With DFT (r2SCAN), we obtain for InAuSr (Pnma) a spectral width of the indefinite-permittivity range of 0.00 eV and an average interband dielectric loss factor ε″ over the 800–2500 nm band of 36.
Calculations on ErZnTl (P63/mmc) with DFT (r2SCAN) yield a spectral width of the indefinite-permittivity range of 0.16 eV and an average interband dielectric loss factor ε″ over the 800–2500 nm band of 38.
Calculations on Mg4AuBi (Pmc21) with DFT (r2SCAN) yield a spectral width of the indefinite-permittivity range of 0.00 eV and an average interband dielectric loss factor ε″ over the 800–2500 nm band of 33.
Calculations on TaAuZn (P4/nmm) with DFT (r2SCAN) yield a spectral width of the indefinite-permittivity range of 0.00 eV and an average interband dielectric loss factor ε″ over the 800–2500 nm band of 29.
Calculations on SrNiZnGa (R3m) with DFT (r2SCAN) yield a spectral width of the indefinite-permittivity range of 0.00 eV and an average interband dielectric loss factor ε″ over the 800–2500 nm band of 23.
With DFT (r2SCAN), we obtain for Rh2ErSi2 (I4/mmm) a spectral width of the indefinite-permittivity range of 0.00 eV and an average interband dielectric loss factor ε″ over the 800–2500 nm band of 32.
With DFT (r2SCAN), we obtain for Sr3Sn4Sb (I4/mcm) a spectral width of the indefinite-permittivity range of 0.00 eV and an average interband dielectric loss factor ε″ over the 800–2500 nm band of 21.
Calculations on Al3Ag3Sr (P21/m) with DFT (r2SCAN) yield a spectral width of the indefinite-permittivity range of 0.00 eV and an average interband dielectric loss factor ε″ over the 800–2500 nm band of 54.